First-principles data

Within harmonic transition-state theory on RPBE//rev-vdW-DF2, the reaction SiH3CH3* → CH3* + SiH3* on Si-terminated IrSi(011) (axes b < a < c) precovered with 4.4 PF3 per nm² (periodic surface cell of 1.57 square nanometres) (remark: the reactant is unbound in this method, so this means little) is found to have a lg(k_fwd/s⁻¹) at 200 °C of -20.4, a lg(k_fwd/s⁻¹) at 300 °C of -15.0 and a lg(k_fwd/s⁻¹) at 400 °C of -11.3.
A Zn atom (bonded to 4 O; 3.53 Å from the defect) at interstitial H (charge +1; as a hydroxyl; nearest metals Zn at 2.3 Å, Zn at 2.4 Å, In at 2.7 Å, Zn at 2.9 Å and Zn at 3.2 Å) in amorphous In-Zn mixed oxide with a molar In-to-Zn ratio of 1:3 was studied in HSE06 on r2SCAN geometries (remark: such values missed their lab check; a learned potential made the glass; includes a lasting rearrangement of the glass), where its nuclear quadrupole coupling constant C_Q of ⁶⁷Zn equals 19.0 MHz.
Within PBE0-D3(BJ)//ωB97X-D3(BJ), the gas-phase dissociative ionization e⁻ + S(OH)(OtBu) → S(OtBu) + OH⁺ + 2 e⁻ (remark: not checked against measurements) is found to have a 0 K thermochemical threshold energy of 15.96 eV.
Within PBEsol, the band of the antisymmetric C-H stretch of CH3 bonded to Si (6 modes per cell) at the reacting site after the step O-H* + SiMe3(NMe2) → O-SiMe3* + HNMe2 on α-quartz SiO2(10-10) surface with 7.6 vicinal silanols/nm² (slab model with a cell area of 1.3 nm²) (remark: the product may have lower forms) is found to have an average length of the stretching bonds of 1.103 Å.
Within HSE06 on r2SCAN geometries, a Zn atom (bonded to 5 O; 2.94 Å from the defect) at an O vacancy (charge 0; the missing O was bonded to 4 Zn; nearest metals Zn at 1.5 Å, Zn at 1.6 Å, Zn at 1.7 Å, Zn at 2.9 Å and Zn at 3.2 Å) in amorphous In-Ga-Zn oxide (In:Ga:Zn = 5:1:6) (remark: such values missed their lab check; a learned potential made the glass; the sign means little, as η is near 1) is found to have a nuclear quadrupole coupling constant C_Q of ⁶⁷Zn of -25.0 MHz.
Within DD-PBE0 on HSE06 geometries, a nitrogen–copper defect pair (N(O)–Cu(i)) in monoclinic HfO2 [P21/c, #14] (charge -1, spin 1/2, on the O site with 4 Hf at a mean 2.20 Å, about C1 symmetry, nucleus: N with 1 Cu at 2.11 Å and 4 Hf at 2.14 to 2.22 Å, part of the defect, 2.11 Å from the atom with the most spin) (remark: this charge is never the stable one) is found to have an isotropic part of the nitrogen-14 hyperfine tensor of 0.55 MHz, an axial part b of the ¹⁴N hyperfine interaction (A∥ = a_iso + 2b) of 0.56 MHz, a ¹⁴N NQCC of 1.16 MHz and a spin-up minus spin-down electron count in the atom's Voronoi cell of 0.011 electrons.
Within r²SCAN, Al on Y's site next to Si on Y's site in cubic Y2O3 [Ia-3] (charge +1, on the Y site with 6 O at 2.28 Å and the Y site with 6 O at 2.25 to 2.33 Å) (remark: such values missed their lab check, which had only other elements) is found to have an initial-state shift in Y 3d core-electron binding energy (ΔCEBE) from its perfect-crystal value, for a single atom 2.7 Å from the defect center of 0.45 eV, an initial-state shift in Y 3d core-electron binding energy (ΔCEBE) from its perfect-crystal value, for a single atom 3.0 Å from the defect center of 0.47 eV, an initial-state shift in Y 3d core-electron binding energy (ΔCEBE) from its perfect-crystal value, for a single atom 3.1 Å from the defect center of 0.46 eV, an initial-state shift in Y 3d core-electron binding energy (ΔCEBE) from its perfect-crystal value, for a single atom 3.6 Å from the defect center of 0.56 eV, an initial-state Y 3d BE shift vs. pristine bulk (one atom at 4.6 Å from the defect center, lower-valued of 2 distinct environments there) of 0.22 eV and an initial-state chemical shift of the yttrium 3d binding energy, referenced to the perfect lattice, for the atom with the higher value of 2 distinct kinds lying 4.6 Å from the centre of the defect of 0.29 eV.
A gallium atom occupying a ruthenium lattice site (GaRu) in cubic ruthenium silicide (RuSi) [Pm-3m, #221] (chemical potentials bounded by the elemental phases or spontaneous vacancy formation, competing compounds not considered) was studied in PBEsol on r2SCAN geometries (remark: not checked against measurements; may not be converged with the cell's size), where its Ga impurity formation energy in the Ru-rich limit, referenced to bulk Ga equals 3.33 eV and its Ga impurity formation energy in the Si-rich limit, referenced to bulk Ga equals 2.41 eV.
A hafnium atom occupying a gallium lattice site (HfGa) in gallium phosphide (GaP) (N↑ − N↓ equivalent to 1 μB at q = 0 and 2 μB at q = -1) was studied in r²SCAN, where its offset ΔQ of the potential energy curve minima for charge states 0 and -1 equals 1.01 amu^½ Å and its maximum ionic displacement between the 0 and -1 charge states equals 0.04 Å.
Within r²SCAN, a Ga atom (bonded to 4 O; 3.07 Å from the defect) at an O vacancy (charge +2; the missing O was bonded to 2 In and 1 Ga; nearest metals In at 1.9 Å, In at 2.3 Å, Ga at 2.6 Å, Ga at 3.1 Å and In at 3.2 Å) in amorphous In-Ga mixed oxide with a molar In-to-Ga ratio of 1:1 (remark: such values missed their lab check; a learned potential made the glass) is found to have a ⁷¹Ga quadrupolar coupling constant C_Q of -16.6 MHz and an EFG asymmetry parameter η of 0.38.
Within r²SCAN, an O atom (bonded to 1 Ga and 2 Zn; 2.51 Å from the defect) at an O vacancy holding two H (charge 0; as two H on metals; the missing O was bonded to 2 Ga and 1 Zn; nearest metals Ga at 1.7 Å, Ga at 2.0 Å, Zn at 2.4 Å, Zn at 3.0 Å and Zn at 3.3 Å) in amorphous Ga-Zn mixed oxide with a molar Ga-to-Zn ratio of 1:1 (remark: not checked against measurements; a learned potential made the glass; with the core hole its sign may differ) is found to have an O 1s binding energy shift in the initial-state approximation, relative to the O mean in the pristine film of -0.45 eV and an initial-state O 1s core-level shift (CLS) from the same atom's binding energy in the pristine structure of -0.14 eV.
Within RPBE on r2SCAN geometries, nickel diffusion by exchange with a vacancy in hexagonal molybdenum carbide (MoC) [P-6m2, #187] (substitutional on the C site, paired with V_C) (remark: not checked against measurements; activation energies built on it missed their lab check) is found to have a barrier to migration parallel to the (001) plane of 1.72 eV, an upper limit on the migration energy for diffusion in all three dimensions of 3.79 eV and an E_saddle,max (solute hops) − E_min (solute–vacancy pair) of 0.22 eV.
Within r²SCAN, a Ga atom (bonded to 4 O; 3.84 Å from the defect) at interstitial H (charge -1; as a hydroxyl; nearest metals Zn at 2.4 Å, Zn at 2.5 Å, Zn at 2.5 Å, Ga at 2.5 Å and Zn at 2.9 Å) in amorphous In-Ga-Zn oxide (In:Ga:Zn = 1:1:2) (remark: such values missed their lab check; a learned potential made the glass; it may ionize in a larger cell; metals trap two of the electrons, and in HSE06 such forms are almost never as stable as charge +1) is found to have a ⁷¹Ga quadrupolar coupling constant C_Q of -7.8 MHz and an EFG asymmetry parameter η of 0.21.
A surface Si atom (bonded to 2 Si and Ge, and to C of the adsorbate; 0.6 Å below the adsorbate-free surface's top heavy atom) beside intact adsorbed Ru(EtCp)2 on p(2×2) asymmetric-dimer phase of clean Si0.5Ge0.5(100) (coverage = 0.82/nm2) was studied in r2SCAN+rVV10 (remark: one random arrangement of the alloy; partly dissociated, with a bond stretched by over 18%), where its shortest Si–Si bond length equals 2.35 Å, its largest bond length d(Si–Si) equals 2.38 Å, its d_Si-Ge equals 2.44 Å and its substrate–adsorbate bond distance d(Si–C) equals 1.94 Å.
An In atom (bonded to 5 O and 1 H; to 5 O without the defect; 2.29 Å from the defect) at an O vacancy holding one H (charge -1; as H on metal; the missing O was bonded to 3 In; nearest metals In at 2.0 Å, In at 2.1 Å, In at 2.3 Å, In at 3.1 Å and In at 3.3 Å) in a-InGaZnO (In:Ga:Zn = 4:1:1) was studied in HSE06 on r2SCAN geometries (remark: such values missed their lab check, which had only other elements; a learned potential made the glass; metals trap two of the electrons, and in HSE06 such forms are almost never as stable as charge +1; includes a lasting rearrangement of the glass), where its ¹¹⁵In nuclear quadrupole coupling constant (C_Q) equals 234 MHz.
Within HISS, V_O–N complex near the a-SiO2/a-InGaZnO4 interface (in the amorphous InGaZnO4, 2.2 Å away from interface 1) (remark: one site in one model; a metastable level in HSE06; the passivant doesn't stay bonded at the defect; the defect moves or rebonds away from this site; a nearby site is lower; a lower state of another sort isn't counted; includes a wider rearrangement of the stack; an unsure charge correction; the same calculation in HSE06 missed its lab check) is found to have a thermodynamic charge-state transition energy (+5/+4) measured from the valence band top of amorphous InGaZnO4 of 2.33 eV.